[MS-B86bl] Pd4Pt4Zn3 (Cm) (remark: doubtful: it includes the strain energy of another functional's geometry): ΔHf = -0.32 eV atom⁻¹
[PET-OMat-S (machine-learned potential)] Sr2GeAsSb (P-1): ΔHf = -0.74 eV atom⁻¹
[r2SCAN meta-GGA] Nb12Bi3Sb (Fm-3): ΔHf = -0.12 eV atom⁻¹
[PET-OMAD-S+D3(BJ) (machine-learned potential)] Mg4Hg6Te5S3Se2 (C2): ΔHf = -0.47 eV atom⁻¹
[PET-OMat-S (machine-learned potential)] YbNi2Ge2 (I4/mmm): ΔHf = -0.65 eV atom⁻¹
[BEEF-vdW] V5WRu4 (P4/mmm) (remark: doubtful: it includes the strain energy of another functional's geometry): ΔHf = -0.22 eV atom⁻¹
[SevenNet-0 (machine-learned potential)] Cr3W3Pt2 (R32): ΔHf = -0.11 eV atom⁻¹
[r2SCAN meta-GGA] ordered Cs0.25K0.75Au (Im-3m): ΔHf = -0.30 eV atom⁻¹